Simulation summary

| formula | system | method | Wiberg bond order from Zr to the ligand's carbonyl O | lowest Zr–OH Wiberg bond index | max. WBI(Zr–OH) | zirconium–water Wiberg bond order (WBO) |
|---|---|---|---|---|---|---|
| [Zr(CH4N2O)(OH)4(H2O)] (solvent: water) | distorted octahedral, singlet, ligand bound by 1 carbonyl O; ligand, in any protonation state: urea | ωB97M-V/SMD//B3LYP-D4 with no outer waters | 0.33 | 0.74 | 0.79 | 0.26 |